First-principles data

1. gas-phase formation of WO(PH<sub>2</sub>)F<sub>3</sub> and HF from WOF<sub>4</sub> and PH<sub>3</sub> by protonolysis: PBE0-D3(BJ)//ωB97X-D3(BJ) (remark: the same calculation in ωB97M-V missed its lab check on transition metals' reaction enthalpies) reaction enthalpy at 298 K 93.7 kJ/mol